1. WReSe4 (space group P-6m2, #187): DFT (PBEsol) (remark: doubtful: it includes the strain energy of another functional's geometry) formation energy -0.34 eV/atom
2. Nb3Mo2CN4 (space group Amm2, #38): DFT (PBE) formation energy -0.81 eV/atom
3. PtPdNi2Si4 (space group Pm, #6): PET-OMat-S (machine-learned potential) formation energy -0.50 eV/atom
4. W3MoO12 (space group P4, #75): DFT (PBE) (remark: doubtful: it includes the strain energy of another functional's geometry) formation energy -2.13 eV/atom
5. HfSnSi4Ge6 (space group C222): DFT (PBE) formation energy 0.16 eV/atom
6. MnPdGe (space group P-62m): DFT (PBEsol) (remark: doubtful: it includes the strain energy of another functional's geometry) formation energy -0.28 eV/atom
7. Pb2TiVO6 (space group P4/mmm, #123): WC formation energy -2.27 eV/atom
8. CuGe2 (space group I4/mcm), started as I4/mcm: PET-OMat-S (machine-learned potential) formation energy 0.13 eV/atom
9. Pb2Hg2Se3Te (space group Pm, #6): DFT (r2SCAN) (remark: doubtful: it includes the strain energy of another functional's geometry) formation energy -0.38 eV/atom
10. Pb2TiZrO6 (space group Fm-3m, #225): MACE-MPA-0 (machine-learned potential) formation energy -2.49 eV/atom
11. titanium ditelluride (space group Fd-3m, #227): DFT (PBEsol) formation energy -0.66 eV/atom; vs lab value: TiTe2 (P-3m1): formation enthalpy = -50.9 kcal/mol
12. Sb5As3 (space group Cm): PET-MAD-S 1.6 (machine-learned potential) (remark: doubtful: it relaxed to a cell whose proportions differ from the given one's by over 8%) formation energy 0.04 eV/atom
13. Zn6S2Se3Te (space group P3m1, #156): WC (remark: doubtful: it includes the strain energy of another functional's geometry) formation energy -0.64 eV/atom
14. GaAlPSb (space group Pmm2, #25): PET-OMat-S (machine-learned potential) formation energy -0.27 eV/atom
15. tin monoxide (space group Cmce, #64): DFT-LDA (remark: doubtful: it includes the strain energy of another functional's geometry) formation energy -1.38 eV/atom; vs lab value: SnO (P4/nmm): formation enthalpy = -286.4 kJ/mol (298 K)
16. Sc4GeTe7 (space group P-3m1): r2SCAN+rVV10 formation energy -1.15 eV/atom
17. copper(II) sulfide (space group P4_2/mmc, #131): MACE-MPA-0 (machine-learned potential) formation energy -0.13 eV/atom; vs lab value: CuS (covellite, P63/mmc): formation enthalpy = -53.1 kJ/mol (298.15 K)
18. Ge2Si3C3Sn2 (space group P3m1, #156): MACE-MPA-0 (machine-learned potential) formation energy 0.40 eV/atom
19. Zr3Ti2Si3 (space group P6_3/mcm, #193): DFT (r2SCAN) formation energy -0.90 eV/atom
20. WReS3Te (space group P2_1/m, #11): DFT (r2SCAN) (remark: doubtful: it includes the strain energy of another functional's geometry) formation energy -0.46 eV/atom
21. MnCoBi (space group Pnma, #62): PW91 (remark: doubtful: it includes the strain energy of another functional's geometry) formation energy 0.34 eV/atom
22. CdF2, sheet: rSCAN formation energy -2.35 eV/atom
23. GePbCSn (space group P3m1, #156): DFT (PBE) formation energy 0.74 eV/atom
24. Cd5HgTe6 (space group C2/m, #12): PW91 (remark: doubtful: it includes the strain energy of another functional's geometry) formation energy -0.25 eV/atom